Computed values

HSE06-D3//r2SCAN+rVV10 predicts that SiCl4 adsorbed on GaN(0001), with H on three in four of the top Ga atoms (coverage 0.95 per nm², reacted: split into SiH2Cl2 (with H2 from the surface, on Ga) and 2 × Cl (on Ga), 2 Si-Cl bonds opened) (remark: not checked against measurements; the slab has an unscreened polarization field; other products may be lower) has a reactive adsorption energy from the gas (negative if exothermic) of -1.81 eV.
ωB97M-V//r2SCAN+rVV10 with a CCSD(T) cluster correction gives the reaction O-SiH(NMe2)2* + H2O → O-SiH(NMe2)(OH)* + HNMe2 (co-reactant's ligand exchange; following O-H* + SiH(NMe2)3 → O-SiH(NMe2)2* + HNMe2; the grafted Si is bonded to one O of the surface) on α-cristobalite SiO2(101) with 4.9 single silanols per nm² (1.63 nm² cell) (remark: not checked against measurements; other bonds change too) an E_rxn (separated products vs. separated reactants) of -0.38 eV.
optB88-vdW//r2SCAN+rVV10 predicts that the reaction Si-H* + SiH3Cl → Si-Cl* + SiH4 on Si(110), with one H on each top Si atom (1.25 nm² cell) (remark: r2SCAN+rVV10 missed its lab check on barriers) has a surface reaction barrier starting from the adsorbed state of 1.79 eV and a ΔETS (vs. separated reactants) of 1.50 eV.
HSE predicts that interstitial H near the interface of amorphous Al2O3 on amorphous InGa3Zn2O8 (1.3 Å into the amorphous InGa3Zn2O8 from interface 2, bonded to 1 O at charge +1, bonded to 1 Ga + 1 In at charge -1) (remark: one site in one model) has a M_tot (spin) for charge state +1 of 0.00 μB, a distance from the H atom to its nearest bonded neighbor, O, in the +1 charge state of 0.988 Å and an atomic charge of H in the intrinsic atomic orbital basis, charge state +1 of 0.36 e.
harmonic transition-state theory on optB88-vdW//rev-vdW-DF2 gives CH₃NH(a) → CH₃N(a) + H(a) on CoSi₂(110)-Co/Si (remark: the same calculation in rev-vdW-DF2 missed its lab check on barriers) a log10 k_fwd (s⁻¹) at 200 °C of 3.1, a log10 k_fwd (s⁻¹) at 300 °C of 4.9, a log10 k_fwd (s⁻¹) at 400 °C of 6.2 and a log10 kb (s⁻¹ per site, unit coverages) at 300 °C of 3.6.
r²SCAN gives a Ga atom (neighbours O at 1.84, 1.88 and 1.89 Å; H at 1.58 Å; nearest metal Ga at 2.77 Å; 1.58 Å from the defect) at an O vacancy holding one H (charge 0; as H on metal; the missing O was bonded to 1 In and 2 Ga; nearest metals Ga at 1.8 Å, Ga at 2.0 Å, In at 2.1 Å, Ga at 3.6 Å and Ga at 3.6 Å) in a-InGaO (In:Ga = 1:5) (remark: not checked against measurements; a learned potential made the glass; it may ionize in a larger cell; this method's Ga and In couplings were 30 to 70% too small in two measured radicals; the isotropic part lacks core polarization; this form is never the stable one in HSE06) an A_iso(⁶⁹Ga) of 143 MHz, a smallest-magnitude principal value of the ⁶⁹Ga hyperfine tensor of 134 MHz, a ⁶⁹Ga hyperfine tensor eigenvalue of second-largest magnitude of 135 MHz and a largest-magnitude principal value of the ⁶⁹Ga hyperfine tensor of 161 MHz.
ωB97M(2)//PBE0-D3(BJ) gives the gas-phase reaction Al(allyl)Cl2 → AlCl2 + allyl (remark: not checked against measurements) a bond dissociation energy at 298 K (as an enthalpy) of 282.7 kJ/mol.
rev-vdW-DF2 with HSE06 band edges predicts that Sb at the Se position (SbSe) in gamma-InSe (at the 3a Wyckoff position, CN = 3 (In), d_avg = 2.65 Å, Δμi = 0 for all exchanged species, referenced to the pure elements) (remark: not checked against measurements) has a formation energy with the Fermi level at midgap of 1.70 eV and an equilibrium charge state for a mid-gap Fermi level of -1 e.
r2SCAN ΔSCF on r2SCAN+rVV10 geometries predicts that a C atom (bonded to 3 C, and to Ti of the surface) of intact adsorbed benzaldehyde on bare TiN(100) (coverage 0.86 per nm²) (remark: its lab check passed, but had no case like this) has a C 1s BE (vs. EF, one-point calibration to experiment) of 285.10 eV.
r²SCAN predicts that wz-AlN:Ca,Si with 8.33% Ca and 8.33% Si as percentages of all cation sites ((0001) film, -1% epitaxial strain, one Al₄₀Ca₄Si₄N₄₈ SQS supercell) (remark: the same calculation in HSE06 missed its lab check) has a theoretical bandgap (counting any defect levels) of 3.68 eV.
HSE06 on r2SCAN geometries predicts that an O atom (bonded to 1 In, 1 Ga and 2 Zn; 2.95 Å from the defect) at interstitial H (charge -1; as H on metal; nearest metals Zn at 1.7 Å, Zn at 1.8 Å, Ga at 2.2 Å, Zn at 2.9 Å and Zn at 3.1 Å) in amorphous In-Ga-Zn oxide (In:Ga:Zn = 1:1:2) (remark: such values missed their lab check; a learned potential made the glass; usually not the lowest form at this charge; includes a lasting rearrangement of the glass) has a ¹⁷O quadrupole coupling constant (C_Q) of 2.50 MHz.
scalar-relativistic CCSD(T) gives an isolated pair of neutral Fe and In atoms (lowest electronic state found, head-on collision, by centre-of-mass energy) (remark: not checked against measurements) a minimum interatomic separation R_min in a collision at 1 eV of 2.046 Å, a minimum interatomic separation R_min in a collision at 3 eV of 1.887 Å and a minimum interatomic separation R_min in a collision at 300 eV of 0.844 Å.
GGA-PBEsol gives planar-constrained hexagonal h-GaN with 16.7% of the cations replaced by Sc (on a wurtzite-phase (0001) template at 0% epitaxial strain, single quasirandom Ga₄₀Sc₈N₄₈ supercell) (remark: not checked against measurements) an energy difference from the wurtzite film, E − E_film(wurtzite) of 424.9 meV per formula unit.
B2GP-PLYP-D3(BJ)//ωB97X-D3(BJ) gives the gas-phase dissociative electron attachment e⁻ + SnF4(SMe2) → SnF4⁻ + Me2S (remark: not checked against measurements) a 0 K thermochemical limit for the reaction of -1.43 eV.
transition-state theory with Eckart tunneling on ωB97M-V//ωB97X-D3(BJ) predicts that the gas-phase reaction Mo(cyclo[CH2CHCHCHCHCHCH])(CO)2 + Si(NH2)4 → MoH(cyclo[CH2CHCHCHCHCHCH])(NHSi(NH2)3)(CO)2 (second reactant: a molecular model of an amino group; surface modeled: silicon nitride) (remark: not checked against measurements) has a log10 k_HPL at 100 °C (k in cm³/molecule/s) of -19.3, a log10 k_HPL at 200 °C (k in cm³/molecule/s) of -18.5, a log10 k_HPL at 300 °C (k in cm³/molecule/s) of -17.9 and a log10 k_HPL at 400 °C (k in cm³/molecule/s) of -17.5.
rev-vdW-DF2 gives HCOOH adsorbed on Mo(110) precovered with 5.3 Br per nm² (1.12 nm² cell) (remark: the layer rearranges into a higher form than its reference, and a lower one may exist) a net Bader charge of the adsorbate of -0.96 e, a ΔWF on adsorption of -0.08 eV and a highest harmonic wavenumber of the adsorbate of 3359 cm-1.
r²SCAN gives gallium- and scandium-doped Pca2_1 Hf₀.₅Zr₀.₅O₂ with the two dopants on 3.12% and 3.12% of the cation sites respectively and 1.56% of the O sites vacant for charge compensation (zero stress, single Hf₁₅Zr₁₅GaScO₆₃ SQS, lowest-energy unconstrained switching path found, 32 f.u. reversed) (remark: not checked against measurements) an activation barrier for ferroelectric switching of 42.5 meV per formula unit.
r²SCAN predicts that InGaZnO₄ (R3m) doped with titanium to 4.9×10²⁰ atoms/cm³ (4% of the gallium sites) (gallium and zinc occupying different crystal layers, neutral dopant superlattice, r2SCAN cell parameters of the undoped host, SOC excluded) (remark: the same calculation in HSE06 missed its lab check) has a cc component of the optical mass tensor for undoped host bands rigidly filled to the same electron density of 0.355 m0 and a free-carrier optical mass for light polarized perpendicular to c (rigid-band host, equal electron concentration) of 0.354 m0.
HSE predicts that a N interstitial defect (Nᵢ) in beta-Ga₂O₃ (charge +2, spin 1/2, about C1 symmetry, nucleus: Ga with 6 O at 1.91 to 2.17 Å, 3.28 Å from the atom with the most spin) (remark: the isotropic part lacks core polarization) has an isotropic hf interaction constant a of ⁶⁹Ga of 29.5 MHz and a dipolar hyperfine coupling T(⁶⁹Ga) (A∥ = A_iso + 2T) of 3.38 MHz.
optB88-vdW//rev-vdW-DF2 predicts that CH₃NHCH* ⟶ CH₃NHC* + H* at the Ni-terminated (100) facet of δ-phase Ni₂Si (lattice constants b < a < c) (remark: the same calculation in rev-vdW-DF2 missed its lab check) has an activation barrier relative to the adsorbed reactant of 0.78 eV.
GGA-PBEsol gives Ga at the Al position (GaAl) in B2 RuAl (remark: not checked against measurements) a hydrostatic strain-induced shift in formation energy at ΔV/V = -1.5% of 6 meV, a hydrostatic strain-induced shift in formation energy at ΔV/V = +1.5% of -6 meV, a ΔEf at -2% biaxial strain in the (001) plane of 9 meV, a ΔEf at +2% biaxial strain in the (001) plane of -8 meV, a ΔE^f (σ ∥ [100], ε = -1%) of 2 meV and a ΔE^f (σ ∥ [100], ε = +1%) of -1 meV.
TASK predicts that an O vacancy with added 2 H near the interface of amorphous Al2O3 on amorphous In3GaZn2O8 (5.2 Å into the amorphous Al2O3 from interface 1) (remark: one site in one model; one charge is only metastable; the same calculation in HSE06 missed its lab check) has an ε(+2/+1) − E_VBM, a-In₃GaZn₂O₈ of 4.49 eV and an ε(+2/0) − E_VBM, a-In₃GaZn₂O₈ of 2.50 eV.
PBE0-D3(BJ)//ωB97X-D3(BJ) predicts that an intermediate of the gas-phase oxidative addition Rh(acac) + SiH2Cl2 → Rh(SiH2Cl)(acac)Cl (triplet, with both the old and the new bonds, off the path; acac: acetylacetonate) (remark: not checked against measurements; a ground state's spin is unsure) has a ΔH_298 with respect to the isolated reactants of -129.6 kJ/mol.
PBEsol (partly with r2SCAN force constants) + T-matrix and Boltzmann transport predicts that Nb at the Si position (NbSi) in zinc-blende GeSi (ordered structure, charge state -1, 2 unpaired electrons, free-carrier scattering neglected, defect concentration 1 × 10²⁰ cm⁻³) (remark: the same calculation in r2SCAN missed its lab check on dopants that give free carriers; leaves out scattering by the defect's spin or reorientation; from a small supercell, whose images affect the defect strongly; the real, disordered material conducts heat much less well) has an average phonon-defect scattering rate at 0.5 THz due to the mass difference only of 0.0099 ns⁻¹, an average phonon-defect scattering rate at 1 THz due to the mass difference only of 0.19 ns⁻¹, an average phonon-defect scattering rate at 1.5 THz due to the mass difference only of 1.5 ns⁻¹, an average phonon-defect scattering rate at 2 THz due to the mass difference only of 15 ns⁻¹, an average phonon-defect scattering rate at 3 THz due to the mass difference only of 24 ns⁻¹ and an average phonon-defect scattering rate at 4 THz due to the mass difference only of 16 ns⁻¹.